{"formula": "MgNbF6", "sg": "No. 12", "case": "(11-1) facet, outermost layer a half layer of F, subsurface F, from the bulk band edges", "xc": "r²SCAN", "CBM depth below vacuum [eV]": 4.50}
{"formula": "SrCa2SnTe4", "sg": "P2/m", "case": "(10-1) surface, ending in CaSnTe2 over SrCaTe2, from the bulk band edges", "xc": "r2SCAN+rVV10", "CBM depth below vacuum [eV]": 3.13}